Calculated properties

| Crystal | Symmetry | Theory | Result |
|---|---|---|---|
| Pt₇Zr | Fm3̄m, no. 225 | DFT (PBEsol) | bulk modulus 264 GPa |
| ZnAg₂AsS₄ | I4̄2m, no. 121 | DFT (r2SCAN) | N(E) within ~0.2 eV of EF 0.328 states/eV per atom |